At the r2SCAN+rVV10 level, a 2D slab of orthorhombic I1 Sb1 Zn1 (Cmcm, orthorhombic) (1 ML) shows an IP of 4.99 eV.
At the TASK level, orthorhombic Fr2 Se3(110) surface (Cmc2_1, orthorhombic) (19.5 Å thick film) shows an IP of 3.59 eV.
According to DFT-LDA, monoclinic Ca2 Li1 O6 Re1 (C2/m, monoclinic) has a computed largest eigenvalue gap in the neighborhood of the Fermi level of 2.011 eV and a computed electronic gap between occupied and empty levels of 2.011 eV.
At the r2SCAN meta-GGA level, tetragonal Ca1 La2 Zn1 (P4mm, tetragonal) shows a formation energy from the elements of -0.12 eV/atom.
At the r2SCAN meta-GGA level, Hg incorporated on the Al sublattice (Hg_Al) in cubic Al1 Mo2 W1 (Fm-3m, cubic) (12.5% Hg-doped) shows an electronic density of states near the Fermi level (within about 0.4 eV) of 0.788 states/eV per atom.
According to DFT (PBEsol), tetragonal Au1 C2 K1(110) surface (P4/mmm, tetragonal) (9.0 Å thick film) has an IP of 4.89 eV.
At the r2SCAN+D3(BJ) level, a neutral Pt self-interstitial (Pt_i) in 1T-PtSe2 (cell size N_atoms = 27) shows an electronic density of states near the Fermi level (within about 0.4 eV) of 0.316 states/eV per atom.
At the HSE06 hybrid DFT level, S substituting for F in CsIF6 (R-3) (1 in 18) shows a computed largest eigenvalue gap in the neighborhood of the Fermi level of 2.736 eV, a computed electronic gap between occupied and empty levels of 1.696 eV, a net spin magnetisation per cell of 1 Bohr magnetons and a largest single-site spin moment (m_max) of 0.194 Bohr magnetons.